Q: What does r2SCAN give for a neutral Li interstitial defect in CuPt-type AsGa2Sb (52-atom host supercell, chemical potentials taken from the elemental phases)?
A: The energy of formation is 0.00 eV.

Task: estimate the PBE result for a neutral Sb-site vacancy in AsIn2Sb (space group No. 115) (32-atom host supercell, chemical potentials taken from the elemental phases).
Answer: energy of formation 2.03 eV

Q: What does SevenNet-0 (machine-learned potential) give for a neutral P-site vacancy in F3PY2 (space group No. 65) (24-atom host supercell, chemical potentials taken from the elemental phases)?
A: The energy of formation is 3.40 eV.

Q: What does AM05 give for a neutral P-site vacancy in Al3As2P (space group No. 156) (24-atom host supercell, chemical potentials taken from the elemental phases) (remark: doubtful: it includes the strain energy of another functional's geometry)?
A: The energy of formation is 4.01 eV.

Q: What does MACE-MPA-0 (machine-learned potential) give for a neutral S-site vacancy in RbS2Y (space group No. 166) (28-atom host supercell, chemical potentials taken from the elemental phases)?
A: The energy of formation is 4.11 eV.

Task: estimate the PBEsol result for a neutral O-site vacancy (4-fold site) in lanthanum yttriate (space group No. 156) (30-atom host supercell, chemical potentials taken from the elemental phases).
Answer: energy of formation 6.70 eV

Q: What does LDA give for a neutral Al-site vacancy (next to 1 As and 3 P) in Al3As3In2P2 (space group No. 8) (30-atom host supercell, chemical potentials taken from the elemental phases)?
A: The energy of formation is 4.52 eV.

Task: estimate the r2SCAN result for a neutral Sn-site vacancy in Ge3Si2Sn (space group No. 156) (24-atom host supercell, chemical potentials taken from the elemental phases) (remark: doubtful: it includes the strain energy of another functional's geometry).
Answer: energy of formation 2.25 eV

Q: What does AM05 give for a neutral Ge-site vacancy (site 2 of 3) in CGeSi2 (space group No. 156) (36-atom host supercell, chemical potentials taken from the elemental phases) (remark: doubtful: it includes the strain energy of another functional's geometry)?
A: The energy of formation is -2.55 eV.

Q: What does PBEsol give for a neutral La vacancy in La2C3 (space group I-43d) (40-atom cell, La-rich) (remark: doubtful: it includes the strain energy of another functional's geometry)?
A: The energy of formation is 2.69 eV.

Task: estimate the LDA result for a neutral Si vacancy (site 2 of 3) in Ti4Si3Ge (space group P2/m) (32-atom cell, from the pure elements) (remark: doubtful: it includes the strain energy of another functional's geometry).
Answer: energy of formation 2.13 eV

Task: estimate the PBE result for a neutral Ge-site vacancy (next to 4 Si) in Ge5Si4Sn (space group No. 8) (30-atom host supercell, chemical potentials taken from the elemental phases) (remark: doubtful: it includes the strain energy of another functional's geometry).
Answer: energy of formation 1.37 eV